Computed values

| formula | case | method | remark | result |
|---|---|---|---|---|
| amorphous SiO2 surface at a coverage of 4.1 OH per nm² | surface O atom (bonded to H and Si, and to Hf of the adsorbate; donating an H bond to O; 0.4 Å below the adsorbate-free surface's top heavy atom; one of 2 alike) beside intact adsorbed HfI4, coverage 0.69 per nm² | r2SCAN+rVV10 | one small patch, and a learned potential made the glass; the surface is metastable, as it has a lower form | r(O-H) 1.00 Å; r(O-Si) 1.63 Å; surface–adsorbate O–Hf bond length 2.30 Å; H···O distance of the donated hydrogen bond 1.57 Å |
| amorphous Al2O3 surface at a coverage of 7.2 OH per nm² | O atom (bonded to H and C, and to Al of the surface) of intact adsorbed MeOH, coverage 0.90 per nm² | r2SCAN+rVV10 | one small patch, and a learned potential made the glass; the surface is metastable, as it has a lower form | r(O-H) 0.97 Å; r(O-C) 1.45 Å; r(O_ads–Al_surf) 1.98 Å; z coordinate relative to the highest non-hydrogen atom of the slab without adsorbate -0.1 Å |
| amorphous HfO2 surface at a coverage of 6.7 OH per nm² | surface O atom (bonded to H and Hf; accepting an H bond from O, donating an H bond to O; 1.5 Å below the surface's top heavy atom; one of 2 alike) | r2SCAN+rVV10 | one small patch, and a learned potential made the glass | r(O-H) 0.97 Å; r(O-Hf) 2.00 Å; length of the hydrogen bond accepted from oxygen, measured between H and the acceptor 2.18 Å; H···O distance of the donated hydrogen bond 2.19 Å |